Simulation summary

According to MACE-MPA-0 (machine-learned potential), ordered Hf0.5Ti0.5W3 [Cmmm, no. 65] has a Hill-averaged shear modulus G_H of 97.44 GPa, a modulus of elasticity (Hill average) of 260.5 GPa, a Hill-averaged Poisson ratio of 0.337, a longitudinal wave velocity of the polycrystalline aggregate of 4.883 km/s, a polycrystalline transverse sound velocity of 2.423 km/s and an elastic Debye temperature θ_D of 317.2 K. According to MACE-MPA-0 (machine-learned potential), Au3AgNi2 [P4/mmm, no. 123] has a Hill-averaged shear modulus G_H of 38.47 GPa, a modulus of elasticity (Hill average) of 105.2 GPa, a c11 of 179.7 GPa, a c12 of 99.50 GPa, a c13 of 120.9 GPa and a c33 of 147.1 GPa. According to SevenNet-l3i5 (machine-learned potential), Cd4Zn3S6Se [R3m, no. 160] has a Hill-averaged shear modulus G_H of 17.32 GPa, a modulus of elasticity (Hill average) of 47.17 GPa, a c11 of 81.06 GPa, a c12 of 42.76 GPa, a c13 of 40.44 GPa and a c33 of 105.5 GPa. According to PET-OMAD-S (machine-learned potential), MgV2S6 [C2/m, no. 12] has a Hill-averaged shear modulus G_H of 18.73 GPa, a modulus of elasticity (Hill average) of 48.21 GPa, a Γ-point frequency of the computational cell's topmost phonon branch of 538.5 1/cm, a Hill-averaged Poisson ratio of 0.287, a longitudinal wave velocity of the polycrystalline aggregate of 4.885 km/s and a polycrystalline transverse sound velocity of 2.669 km/s. According to PET-OMat-S (machine-learned potential), In4N2PBi [P3m1, no. 156] (remark: doubtful: the cell is unstable against strain in DFT) has a Hill-averaged shear modulus G_H of 15.40 GPa, a modulus of elasticity (Hill average) of 42.20 GPa, a c11 of 79.54 GPa, a c12 of 46.69 GPa, a c13 of 33.82 GPa and a c33 of 101.5 GPa. At the PBEsol level, HfCr2SiC4 [P3m1, no. 156] shows a Hill-averaged shear modulus G_H of 41.40 GPa, a modulus of elasticity (Hill average) of 116.2 GPa, a c11 of 313.2 GPa, a c12 of 179.8 GPa, a c13 of 131.7 GPa and a c33 of 292.6 GPa. According to PBEsol, Ba3SrAsSe2I [Pm, no. 6] has a Hill-averaged shear modulus G_H of 20.11 GPa, a modulus of elasticity (Hill average) of 50.69 GPa, a Γ-point frequency of the computational cell's topmost phonon branch of 149.4 1/cm, an energy relative to the composition-weighted average of Ba4AsSe2I and Sr4AsSe2I in their P2/m forms of 9.522 meV per atom, a Hill-averaged Poisson ratio of 0.260 and a longitudinal wave velocity of the polycrystalline aggregate of 3.530 km/s. At the SevenNet-0 (machine-learned potential) level, SrNi3Si2 [P6/mmm, no. 191] shows a Hill-averaged shear modulus G_H of 47.38 GPa, a modulus of elasticity (Hill average) of 123.6 GPa, a c11 of 155.7 GPa, a c12 of 69.82 GPa, a c13 of 79.75 GPa and a c33 of 185.5 GPa. According to PET-OMAD-S (machine-learned potential), Sr6S5Te [C2/m, no. 12] has a Hill-averaged shear modulus G_H of 30.21 GPa, a modulus of elasticity (Hill average) of 75.08 GPa, a Hill-averaged Poisson ratio of 0.243, a longitudinal wave velocity of the polycrystalline aggregate of 4.713 km/s, a polycrystalline transverse sound velocity of 2.747 km/s and an elastic Debye temperature θ_D of 298.3 K. According to MACE-MPA-0 (machine-learned potential), Na2AsInTe4 [P2/m, no. 10] has a Hill-averaged shear modulus G_H of 14.45 GPa, a modulus of elasticity (Hill average) of 36.84 GPa, a Hill-averaged Poisson ratio of 0.275, a longitudinal wave velocity of the polycrystalline aggregate of 2.995 km/s, a polycrystalline transverse sound velocity of 1.669 km/s and an elastic Debye temperature θ_D of 178.4 K. According to PBEsol, AgHg2InSe2S2 [Fmm2, no. 42] has a Hill-averaged shear modulus G_H of 14.88 GPa, a modulus of elasticity (Hill average) of 41.04 GPa, a Γ-point frequency of the computational cell's topmost phonon branch of 286.0 1/cm, an energy relative to the composition-weighted average of AgHg2InS4 and AgHg2InSe4 in their I-42m forms of 4.008 meV per atom, a Hill-averaged Poisson ratio of 0.379 and a longitudinal wave velocity of the polycrystalline aggregate of 3.379 km/s. According to PET-MAD-S 1.6 (machine-learned potential), MgPbSeS [P1] has a Hill-averaged shear modulus G_H of 13.45 GPa, a modulus of elasticity (Hill average) of 35.30 GPa, a Hill-averaged Poisson ratio of 0.312, a longitudinal wave velocity of the polycrystalline aggregate of 3.038 km/s, a polycrystalline transverse sound velocity of 1.588 km/s and an elastic Debye temperature θ_D of 177.0 K.